Computed values

| Crystal | Symmetry | System | Method | Result |
|---|---|---|---|---|
| polar orthorhombic Hf₀.₅Zr₀.₅O₂ (space group 29) with cation-site Ba at 3.12% and compensating O vacancies on 1.56% of the O sublattice | - | (001) film at -2% biaxial strain, one quasi-random Zr16Hf15BaO63 cell | r²SCAN+rVV10 | mass density 8.325 g/cm3; effective polar-mode frequency 320 cm⁻¹ |
| rhodium aluminide (RhAl) | No. 221 | randomly distributed H interstitials, 11.8 per 100 lattice sites | DFT (PBEsol) | ρ 7.91 g/cm3; volume change relative to the perfect crystal with the same number of lattice sites (uncertainty at least 0.5 percentage points) 4.2 % |
| polar orthorhombic (Pca21) ZrO₂ with Ce on 3.12% of the cation sites | - | stress-free, one quasi-random Zr31CeO64 cell | r²SCAN+rVV10 | mass density 6.069 g/cm3; effective polar-mode frequency 302 cm⁻¹ |
| Al₃Ni₂ | No. 164 | chemical (antisite) disorder, long-range order parameter 0.90, where 1 is ordered and 0 random | DFT (PBEsol) | ρ 4.85 g/cm3; volume change relative to the perfect crystal with the same number of lattice sites (uncertainty at least 0.5 percentage points) 1.0 % |